Computed values

1. Pb2SSe (R-3m): DFT-PBEsol atomic volume 27.0 Å³ per atom
2. MgGePAs (R3m): DFT-PBEsol atomic volume 23.7 Å³ per atom